Calculated properties

[DD-RSH-CAM] Mg2GeO4 (space group Fd-3m, no. 227), Br at the O position, 1 in 32 (remark: doubtful): calculated widest band gap in the vicinity of the Fermi level = 3.008 eV [lab value: Mg2GeO4 (spinel, Fd-3m): optical gap = 5.1 eV (film, spectroscopic ellipsometry)]